r²SCAN gives Ca₃CoGa₃ (space group C2/m, no. 12) a Co–Ga nearest-neighbor distance of 2.43 Å, a first-neighbor distance r(Ga–Ga) of 2.59 Å, a Ca–Ga nearest-neighbor distance of 3.03 Å and a Ca–Co nearest-neighbor distance of 3.10 Å. r²SCAN predicts that Ti₆Ir₅Zn (space group C2/m, no. 12) has a Ti–Ir nearest-neighbor distance of 2.56 Å and a Ti–Zn nearest-neighbor distance of 2.69 Å. r²SCAN gives Sc₂CoPd (space group P4/mmm, no. 123) a Sc–Co nearest-neighbor distance of 2.80 Å and a Sc–Pd nearest-neighbor distance of 2.80 Å. r²SCAN gives MgAg3Al2 (space group P63/mmc) an Ag–Al nearest-neighbor distance of 2.63 Å and a Mg–Ag nearest-neighbor distance of 2.89 Å. r2SCAN+rVV10 gives K₃ScSb₂Se₆ (space group C2/m, no. 12) a Sc–Se nearest-neighbor distance of 2.75 Å, a Sb–Se nearest-neighbor distance of 2.88 Å and a K–Se nearest-neighbor distance of 3.23 Å. r2SCAN+U gives Li₃Ni(AsO₄)(CO₃) (space group P2₁/m, no. 11) a C–O nearest-neighbor distance of 1.28 Å, an As–O nearest-neighbor distance of 1.67 Å, a Li–O nearest-neighbor distance of 1.90 Å and a Ni–O nearest-neighbor distance of 1.99 Å. r²SCAN predicts that TaMoPt2 (space group P4/mmm) has a first-neighbor distance r(Pt–Pt) of 2.76 Å and a Ta–Mo nearest-neighbor distance of 2.76 Å. r²SCAN predicts that ScPd2Si2 (space group I4/mmm) has a first-neighbor distance r(Si–Si) of 2.26 Å, a Pd–Si nearest-neighbor distance of 2.43 Å and a Sc–Si nearest-neighbor distance of 3.04 Å. r²SCAN predicts that Zr3Pd4Si4 (space group Immm) has a Pd–Si nearest-neighbor distance of 2.40 Å and a Zr–Si nearest-neighbor distance of 2.81 Å. r2SCAN+rVV10 gives C11H12F3NO2 (space group P21) a H–O nearest-neighbor distance of 0.98 Å, a H–N nearest-neighbor distance of 1.02 Å, a C–H nearest-neighbor distance of 1.08 Å, a C–O nearest-neighbor distance of 1.23 Å, a C–F nearest-neighbor distance of 1.34 Å and a first-neighbor distance r(C–C) of 1.39 Å. r2SCAN+rVV10 gives C₁₂H₈N₄O₁₄Pr₂ (space group C2/c, no. 15) an O–H nearest-neighbor distance of 0.98 Å, a N–H nearest-neighbor distance of 1.03 Å, a C–H nearest-neighbor distance of 1.08 Å, a C–O nearest-neighbor distance of 1.25 Å, a C–N nearest-neighbor distance of 1.32 Å and a Pr–O nearest-neighbor distance of 2.40 Å. r2SCAN+rVV10 predicts that CuCd₃Br₈ (space group C2/m, no. 12) has a Cu–Br nearest-neighbor distance of 2.47 Å and a Cd–Br nearest-neighbor distance of 2.70 Å.